First-principles data

Ni12AlAgCu2 (P-1) by HISS -> density of states within about 0.4 eV of the Fermi level 0.232 states/eV per atom, spin polarisation near the Fermi level -11.05 %, largest spin moment on one atom 0.956 μB
Ca2IrRh3 (R-3m) by r2SCAN+rVV10 -> density of states within about 0.4 eV of the Fermi level 0.958 states/eV per atom
TiCoSi (P-62m), Mn substituting for Ti, 1 in 9 by DFT-HSE06 -> density of states within about 0.4 eV of the Fermi level 0.327 states/eV per atom, spin polarisation near the Fermi level 3.74 %, net spin moment of the cell 13.41 μB, largest spin moment on one atom 3.857 μB
Pt₃Al (Pm-3m) by WC -> density of states within about 0.4 eV of the Fermi level 0.605 states/eV per atom